With r2SCANh, we obtain for SC16 GaAs in Pa-3 a calculated minimum direct energy gap of 0.158 eV. As measured, GaAs (sphalerite, F-43m) has a band gap of 1.42 eV (298 K).
Calculations on trigonal AlGaBP₃ in P3m1 with HSE06 yield a calculated minimum direct energy gap of 1.962 eV.
Calculations on orthorhombic AgHS in Aem2 (+0.75% biaxial strain in the (100) plane) with rVV10 yield a calculated minimum direct energy gap of 2.202 eV.
With vdW-DF-C09, we obtain for trigonal Al₂Mg₂S₂Se₃ in P-3m1 a calculated minimum direct energy gap of 1.541 eV.
Calculations on tetragonal Al₂GaInSb₄ in I-4 with BLYP yield a calculated minimum direct energy gap of 0.487 eV.
Calculations on HfIrBi in F-43m (on the lattice of HfCoBi) with evGW0@r2SCAN yield a calculated minimum direct energy gap of 1.038 eV.
Calculations on monoclinic Cu₃AuO₂ in P2 with LDA+U yield a calculated minimum direct energy gap of 0.756 eV.
With r²SCAN, we obtain for monoclinic Ga₄CdZnO₈ in C2/m (+2.4% shear strain between [001] and [010]) a calculated minimum direct energy gap of 1.586 eV.
With DSH, we obtain for CaMgS2 in P4/mmm a calculated minimum direct energy gap of 3.687 eV.
Calculations on MgHg2Se2Te in Imm2 with CAM-B3LYP yield a calculated minimum direct energy gap of 3.122 eV.
With HSE06, we obtain for orthorhombic CoAsS in Pmn2₁ a calculated minimum direct energy gap of 1.751 eV.
Calculations on orthorhombic AlB₂PAs₂ in Imm2 (+3.6% uniaxial strain along [010], other dimensions held) with PBEsol yield a calculated minimum direct energy gap of 0.891 eV.